First-principles data

[GGA-PBE] W3GePb5 [No. 42]: ρ = 13.89 g/cm^3, average nearest-neighbor distance = 2.824 Å, lattice parameter along the a axis = 5.070 Å, unit cell dimension b = 15.28 Å, mean distance between the lead site and the 10 closest atoms = 3.172 Å
[GGA-PBEsol] Nowotny–Juza LiMgAs, uniaxial [001] strain of +0.75%: calculated VBM–CBM gap = 1.3 eV